copper (Cu) (Fm-3m), cell and coordinates from the r²SCAN meta-GGA
functional: LAK
ballistic conductance per unit area across the (001) plane: 1.10 ×10¹⁵ S/m²
ballistic conductance per unit area across the (110) plane: 1.17 ×10¹⁵ S/m²
ballistic conductance per unit area across the (111) plane: 1.12 ×10¹⁵ S/m²

CaZnPb (P6<sub>3</sub>/mmc), cell and coordinates from the r²SCAN meta-GGA
functional: LAK
ballistic conductance per unit area across the (0001) plane: 0.0301 ×10¹⁵ S/m²
ballistic conductance per unit area across the (10-10) plane: 0.0715 ×10¹⁵ S/m²
ballistic conductance per unit area across the (11-20) plane: 0.0735 ×10¹⁵ S/m²
ballistic conductance per unit area across the (10-11) plane: 0.0663 ×10¹⁵ S/m²

HfAuGa (P-6m2), r2SCAN structure
functional: LAK
ballistic conductance per unit area across the (0001) plane: 0.185 ×10¹⁵ S/m²
ballistic conductance per unit area across the (10-10) plane: 0.174 ×10¹⁵ S/m²
ballistic conductance per unit area across the (11-20) plane: 0.176 ×10¹⁵ S/m²
ballistic conductance per unit area across the (10-11) plane: 0.183 ×10¹⁵ S/m²

W<sub>2</sub>CoB<sub>2</sub> (Immm)
functional: LAK
remark: not checked against measurements
ballistic conductance per unit area across the (111) plane: 0.740 ×10¹⁵ S/m²
orientation-averaged ballistic conductance per unit area: 0.722 ×10¹⁵ S/m²